Formula	Space group	System	Theory	Remark	Result
In₃AlAs₄ (indium aluminum arsenide)	#215	Oᵢ defect, an ordered alloy	DD-RSH-CAM	-	distance from the O atom to its nearest neighbour, Al (charge 0) 1.69 Å
ScAl7N8	Cm	O on N's site, an ordered alloy, on the 2a site with 3 Al + 1 Sc neighbours at a mean 1.92 Å	hybrid DFT (HSE06)	-	distance from the O atom to its nearest neighbour, Al (charge 0) 1.84 Å; displacement of the O atom from the lattice site (charge 0) 0.22 Å; distance from the O atom to its nearest neighbour, Al (charge -1) 1.75 Å; displacement of the O atom from the lattice site (charge -1) 0.95 Å
AlN (aluminum nitride)	-	O_N defect	DFT (r2SCAN)	-	distance from the O atom to its nearest neighbour, Al (charge -1) 1.75 Å; displacement of the O atom from the lattice site (charge -1) 0.91 Å
GaAl₇N₈ (gallium aluminum nitride)	#8	O_N defect, an ordered alloy, on the 4b site with 3 Al + 1 Ga neighbours at a mean 1.90 Å	DD-RSH-CAM	-	distance from the O atom to its nearest neighbour, Al (charge +1) 1.92 Å; displacement of the O atom from the lattice site (charge +1) 0.03 Å; distance from the O atom to its nearest neighbour, Al (charge -1) 1.75 Å; displacement of the O atom from the lattice site (charge -1) 0.82 Å
YAl₃N₄ (yttrium aluminum nitride)	#8	O_N defect, an ordered alloy, on the 2a site with 2 Al + 2 Y neighbours at a mean 1.99 Å	DFT (r2SCAN)	this charge state isn't settled	distance from the O atom to its nearest neighbour, Al (charge 0) 1.79 Å; displacement of the O atom from the lattice site (charge 0) 0.29 Å
CuAu-ordered GaAlAs2	P-4m2	O on As's site, an ordered alloy	DD-RSH-CAM	-	distance from the O atom to its nearest neighbour, Al (charge +1) 1.74 Å; displacement of the O atom from the lattice site (charge +1) 0.67 Å; distance from the O atom to its nearest neighbour, Al (charge -1) 1.72 Å; displacement of the O atom from the lattice site (charge -1) 1.08 Å